Formula & Space group & System & Method & Remark & E$_{form}$ [eV per atom] & experiment \\
\hline
GaIn$_5$Sb$_6$ & Cm & - & PET-MAD-S 1.6 (machine-learned potential) & - & -0.2 & - \\
HfSiO$_4$ (hafnium silicate) & P2$_1$ & - & DFT-LDA & doubtful: it includes the strain energy of another functional's geometry & -3.4 & HfSiO4 (hafnon (zircon structure), I41/amd): formation enthalpy -2050.6 kJ/mol (298 K, drop solution calorimetry) \\
Hf4AlN3 & P63/mmc & - & optB88-vdW & doubtful: it includes the strain energy of another functional's geometry & -1.7 & - \\
PdPt$_2$Ni$_9$ & P4/mmm & - & DFT (PBEsol) & doubtful: it includes the strain energy of another functional's geometry & 0.0 & - \\
Ta2Nb4C3 & C2/m & C2/m order with 50% unlike pairs & r2SCAN meta-GGA & doubtful: it includes the strain energy of another functional's geometry & -0.6 & - \\
Sn$_2$CSi$_5$ & P$\bar{4}$2m & - & DFT-LDA & doubtful: it includes the strain energy of another functional's geometry & 0.4 & - \\
ScI$_2$ (scandium diiodide) & Fm$\bar{3}$m & - & rev-vdW-DF2 & - & -1.1 & - \\
GeSiO$_4$ & C2/m & - & PBE+D3(BJ) & doubtful: it includes the strain energy of another functional's geometry & -2.2 & - \\
AgO$_4$I & I$\bar{4}$2m & - & PBE+D3(BJ) & doubtful & -0.2 & - \\
CsNa2CuSe2 & P4mm & - & DFT (PBEsol) & - & -0.5 & - \\
Si5GeSb8 & Pm & - & PET-OMAD-S (machine-learned potential) & - & 0.4 & - \\
GeSb$_2$P$_2$I$_2$ & R3m & - & DFT (PBE) & - & 0.1 & - \\
WSnO$_5$ & Pmm2 & - & revPBE & doubtful: it includes the strain energy of another functional's geometry & -1.6 & - \\
PdRuSi & P-62m & - & DFT (PBE) & - & -0.4 & - \\
NiPt$_2$PdSi$_4$ & Pm & - & r2SCAN meta-GGA & - & -0.6 & - \\
ZrSiGe$_2$ & P3m1 & - & PET-OMAD-S (machine-learned potential) & - & 0.2 & - \\
ZrHfN$_2$ & P4/mmm & - & rev-vdW-DF2 & - & -2.0 & - \\
tetragonal cesium perrhenate & I4$_1$/amd & - & DFT (PBE) & - & -1.9 & CsReO4 (Pnma): formation enthalpy -1076 kJ/mol (298 K) \\
Ru$_2$Cl$_3$Br$_3$ & Pm & - & PBE+D3(BJ) & - & -0.6 & - \\
NbZrBa$_2$O$_6$ & Fm$\bar{3}$m & - & DFT (PBE) & - & -3.0 & - \\
Na3LiCrO4 & P-1 & - & PBE+U & - & -2.0 & - \\
Ti$_3$ScN$_4$ & Cmmm & - & DFT (PBEsol) & - & -2.0 & - \\
Si$_4$GeC$_2$Sn & Cm & - & DFT (PBEsol) & - & 0.5 & - \\
NbTa$_2$C$_3$ & Immm & - & r2SCAN meta-GGA & - & -0.7 & - \\